Simulation summary

compound & space group & method & remark & net magnetic moment μ [μB per atom] \\
\hline
tetragonal Rb2TlInF6 & I4/m & r2SCAN+rVV10 & - & 0.00 \\
monoclinic CuSi2AsP2 & Cc & r2SCAN+rVV10 & - & 0.00 \\
cubic YCd3 & Fm-3m & DFT-PBEsol & - & 0.00 \\
orthorhombic KScCl4 & Cmcm & r2SCAN+rVV10 & - & 0.00 \\
monoclinic KSnH3 & Cm & r2SCAN+rVV10 & - & 0.00 \\
hexagonal La2Ni2I & P-6m2 & r2SCAN+rVV10 & - & 0.00 \\
LaNiAsH & P3m1 & DFT-r2SCAN & - & 0.00 \\
orthorhombic NdTaO4 & Cmc21 & DFT-r2SCAN & 4f moments left out & 0.00 \\